Computed values

Al₄PAs₂Sb (P-42m); PET-OMAD-S (machine-learned potential); bulk elastic modulus 66 GPa
ScBiS2 (C2/c); LDA; density of states within about 0.2 eV of the Fermi energy 0.137 states/eV per atom